| compound | space group | theory | cell volume per atom [Å3/atom] |
|---|---|---|---|
| W$_{2}$NiLa$_{2}$Ba$_{2}$O$_{12}$ | R$\bar{3}$m | r2SCAN+U | 13.3 |